Calculated properties

Y3Al5O12 garnet, Cd replacing Y, dopant-favourable growth limit, (Δμ_Cd, Δμ_Y) = (-1.42, -8.43) eV with respect to the elements by r²SCAN with HSE06 band edges (remark: not checked against measurements) => ΔEf(q = -1) with the Fermi energy at the VBM 3.07 eV, defect formation energy with EF halfway between the VBM and CBM -0.06 eV
bixbyite lanthanum sesquioxide, Ti interstitial defect, dopant-favourable growth limit, μ_Ti − μ_Ti(elemental) = -0.03 eV by r²SCAN with HSE06 band edges (remark: a lower state may be missing; not checked against measurements) => ΔEf(q = +3) with the Fermi energy at the VBM -8.85 eV, ΔEf(q = +2) with the Fermi energy at the VBM -5.46 eV, ΔEf(q = +1) with the Fermi energy at the VBM -1.70 eV, ΔEf(q = 0) with the Fermi energy at the VBM 2.67 eV
rhombohedral barium metatitanate, Ni replacing Ba, dopant-favourable growth limit, (Δμ_Ni, Δμ_Ba) = (-1.31, -5.79) eV with respect to the elements by r²SCAN with HSE06 band edges (remark: not checked against measurements) => ΔEf(q = +2) with the Fermi energy at the VBM -0.61 eV, ΔEf(q = +1) with the Fermi energy at the VBM 0.29 eV, ΔEf(q = 0) with the Fermi energy at the VBM 2.03 eV, ΔEf(q = -1) with the Fermi energy at the VBM 5.09 eV, ΔEf(q = -2) with the Fermi energy at the VBM 9.35 eV, defect formation energy with EF halfway between the VBM and CBM 2.03 eV
rhombohedral dibismuth triselenide, Ar interstitial defect, dopant-favourable growth limit, μ_Ar − μ_Ar(elemental) = 0 eV by r²SCAN+rVV10 with HSE06 band edges (remark: a lower state may be missing; not converged with the cell's size; not checked against measurements) => ΔEf(q = 0) with the Fermi energy at the VBM 2.08 eV, defect formation energy with EF halfway between the VBM and CBM 2.08 eV